DFT results

SnSiGe2 (space group Pmn21), In substituting for Sn, 1 in 8 by DFT (r2SCAN) → DOS within ~0.4 eV of EF 0.092 states/eV per atom
(010)-oriented ordered Ga0.75Al0.25Sb surface (space group Cm), 8.7 Å slab by DFT-PBEsol → calculated bandgap energy 0.56 eV
InS (space group P63/mmc), 2D sheet, 3L by PBE+D3(BJ) → cleavage energy 0.30 J/m²
SnSi2Ge3 (space group Imm2), (010) surface, 18.2 Å film, hydrogen-capped by DFT (r2SCAN) → ionization potential (IP) 4.24 eV
hP12-WB2 (space group P63/mmc), neutral B vacancy (site 1 of 3), 48-atom cell, B-rich by SevenNet-0 (machine-learned potential) → formation enthalpy 1.51 eV
Nb2W2Se7Te (space group Cm) by MACE-MPA-0 (machine-learned potential) (remark: doubtful: it includes the strain energy of another functional's geometry) → formation energy -0.63 eV atom⁻¹
(110)-oriented InPbTe2 surface (space group P4/mmm), 12.6 Å slab by PET-OMat-S (machine-learned potential) → surface energy 0.13 J/m²
MgZn2O3 (space group P-3m1), Ag-for-Mg substitution (AgMg), +3% equibiaxial strain in (0001) ∥ cubic {111}, replacing 1 in every 4 by RPBE (remark: doubtful: it includes the strain energy of another functional's geometry) → ΔE_sub 6.14 eV
(11-20)-oriented Ga3P2As surface (space group P3m1), 3.9 Å slab by vdW-DF-cx (remark: doubtful: it includes the strain energy of another functional's geometry) → surface energy 0.74 J/m²
(010)-oriented TiGeSi surface (space group Fdd2), 8.6 Å slab by DFT-PBE → vacuum work function 3.70 eV
(110)-oriented NbP surface (space group I41md), 4.7 Å slab by DFT-PBE → surface energy 1.99 J/m²
HfPtSe3Te (space group Pm), sheet, 1 layer by DFT (LDA) → DOS within ~0.2 eV of EF 0.258 states/eV per atom